## an O vacancy near the interface of HfO2/SiO2 on Si(001), 0.5 Å into the amorphous SiO2 from interface 2, the first interface of SiO2 with HfO2, at a site bonded to 2 Hf + 1 Si
HSE results
remark: one site in one model; one charge is only metastable; the defect moves or rebonds away from this site; a nearby site is lower; a lower state of another sort isn't counted; this method missed its lab check; includes rebonding
mass-weighted displacement ΔQ between the charge states (+2/+1): 11.7 amu^½ Å